DFT results

Task: estimate the LAK on r2SCAN geometries result for an O atom (bonded to 2 In and 1 Ga; to 2 In and 2 Ga without the defect; 2.57 Å from the defect) at an O vacancy holding one H (charge +1; as H on metal; the missing O was bonded to 1 In and 2 Ga; nearest metals Ga at 1.8 Å, Ga at 1.8 Å, In at 2.2 Å, Zn at 3.4 Å and In at 3.4 Å) in amorphous InGaZnO4 of low density (5.53 g/cm³) (remark: such values missed their lab check; a learned potential made the glass).
Answer: quadrupole coupling C_Q of ¹⁷O 4.89 MHz